First-principles data

[GGA-PBE] Ba3ZrRu2O9 (P6_3/mmc, No. 194), Pb-on-Ba substitution (site 1 of 2), 1 out of 6: a = 5.822 Å, c-axis lattice parameter = 14.45 Å, mean distance between the dopant and its 12 nearest neighbours = 2.936 Å, ΔV/V (per-atom volumes) = -0.195 %
[GGA-PBE] Cs3Y3N2 (P-62m, No. 189), S-on-N substitution, 1 out of 6: a = 6.939 Å, c-axis lattice parameter = 7.647 Å, mean distance between the dopant and its 3 nearest neighbours = 2.795 Å, ΔV/V (per-atom volumes) = 0.212 %